Computed values

Within MPB, on r2SCAN with the gap of HSE06, TiSn2O6 [P4_2/mnm, No. 136] is found to have a shortest wavelength with anomalous dispersion in a waveguide of 628 nm.

Within r2SCAN meta-GGA, the (010) surface of Y6CN2 [C2/m] is found to have an E_surf of 1.3 J/m².